Q: What does r²SCAN+rVV10 give for polar o-ZrO2 co-doped on the cation sublattice with Ca (3.12%) and Ta (6.25%) (zero stress, one Zr29Ta2CaO64 special quasirandom structure (SQS))?
A: The average Bader charge per Ta atom is 3.04 e, the average Bader charge per Zr atom is 2.69 e, the average Bader charge per Ca atom is 1.58 e and the average Bader charge per O atom is -1.34 e.

Task: estimate the r²SCAN+rVV10 result for cation–anion codoped Pca2₁ ZrO2 (Ta on 3.12% of cation sites, N on 1.56% of anion sites) (zero stress, one Zr31TaO63N special quasirandom structure (SQS)).
Answer: average Bader charge per Ta atom 2.95 e, average Bader charge per Zr atom 2.69 e, average Bader charge per O atom -1.34 e and average Bader charge per N atom -1.63 e

Q: What does r²SCAN+rVV10 give for Pbcn HfO2 with 12.5% Ta on the cation sublattice and 3.12% of the cation sites left vacant for charge compensation (zero stress, one Hf27Ta4O64 special quasirandom structure (SQS))?
A: The average Bader charge per Ta atom is 3.03 e, the average Bader charge per Hf atom is 2.74 e and the average Bader charge per O atom is -1.34 e.